{"compound": "bare W(110) surface relative to amorphous SiO2 with 4.1 OH nm⁻²", "system": "initial uptake of (cyclopentadienyl)tris(dimethylamido)hafnium after the inhibitor hexafluoroacetylacetone (enol) (100 Pa; a layer with a one-molecule gap in each cell wherever it stays), precursor pressure of 10 Pa", "method": "transition-state theory on optB88-vdW//r²SCAN+rVV10 (no better than guessing on published processes)", "remark": "r2SCAN+rVV10 missed its lab check on sticking probabilities; first steps on ideal surfaces, not a film's selectivity; one patch of a glass that a learned potential made; the slab has a lower form; this approach missed its lab check on selectivity; uptake on W(110) may be too high", "log10(R_W(110)/R_SiO2) for uptake at 150 °C": 0.0, "log10(R_W(110)/R_SiO2) for uptake at 250 °C": 0.0, "log10(R_W(110)/R_SiO2) for uptake at 350 °C": -0.4}